Computed values

HSE gives interstitial oxygen near the interface between amorphous HfO<sub>2</sub> and the underlying amorphous InGa<sub>3</sub>Zn<sub>2</sub>O<sub>8</sub> (site in a-HfO<sub>2</sub> at 0.7 Å from interface no. 1, bound to 2 O in the +2 state and to 2 Hf plus 2 Zn in the -2 state) (remark: one site in one model; not converged with the cell's size; this method missed its lab check) an E<sub>t</sub> − E<sub>v</sub> (+2/+1), a-InGa<sub>3</sub>Zn<sub>2</sub>O<sub>8</sub> of 1.24 eV, a trap depth below the conduction band of amorphous InGa<sub>3</sub>Zn<sub>2</sub>O<sub>8</sub>, +2/+1 transition of 1.62 eV, an E<sub>t</sub> − E<sub>v</sub> (+2/+1), a-HfO<sub>2</sub> of 0.69 eV and a trap depth below the conduction band of amorphous HfO<sub>2</sub>, +2/+1 transition of 4.87 eV.
HISS gives interstitial oxygen near the interface between amorphous Al<sub>2</sub>O<sub>3</sub> and the underlying amorphous InGa<sub>3</sub>Zn<sub>2</sub>O<sub>8</sub> (site in a-InGa<sub>3</sub>Zn<sub>2</sub>O<sub>8</sub> at 6.9 Å from interface no. 2, bound to 2 O in the +2 state and to 1 Ga plus 2 In in the -2 state) (remark: one site in one model; includes a wider rearrangement of the stack; the defect moves or rebonds away from this site; its depth differs with its charge; the same calculation in HSE06 missed its lab check) an E<sub>t</sub> − E<sub>v</sub> (0/-2), a-InGa<sub>3</sub>Zn<sub>2</sub>O<sub>8</sub> of 2.25 eV.